(CH3)2NNH2 adsorbed on Rh(111) with a precoverage of 9.9 CO nm⁻², surface cell area 1.01 nm² by rev-vdW-DF2 => total net Bader charge summed over the adsorbate atoms 0.49 e, adsorbate-induced work function change -0.95 eV, upper end of the adsorbate's harmonic vibrational spectrum 3276 cm⁻¹
EtOH adsorbed on GaN(10-10), with one OH on each top Ga and one H on each top N, coverage 1.01 per nm², intact by r²SCAN+rVV10 => q_ads (Bader, net) -0.01 e, adsorption-induced vacuum level shift -0.23 eV
HCOOH adsorbed on Mo(110) with a precoverage of 7.1 CO nm⁻², surface cell area 1.12 nm² by rev-vdW-DF2 => total net Bader charge summed over the adsorbate atoms -0.81 e, adsorbate-induced work function change -0.48 eV, upper end of the adsorbate's harmonic vibrational spectrum 3180 cm⁻¹
RuCl2(CO)3 adsorbed on Ru(0001) with a precoverage of 7.9 NH nm⁻², surface cell area 1.02 nm² by rev-vdW-DF2 (remark: the layer rearranges into a higher form than its reference, and a lower one may exist) => total net Bader charge summed over the adsorbate atoms -1.37 e, adsorbate-induced work function change 1.43 eV, upper end of the adsorbate's harmonic vibrational spectrum 1976 cm⁻¹